Calculated properties

## Ti at the Σ3 (112)[1-10] symmetric tilt grain boundary in fcc Ir, most stable site, one solute atom per 0.72 nm²
DFT-r2SCAN results
d_min(Ti-Ir) at the Ti solute: 2.66 Å
Q_Bader(Ti solute): 1.61 e
atomic volume of the Ti solute (Voronoi): 14.0 Å^3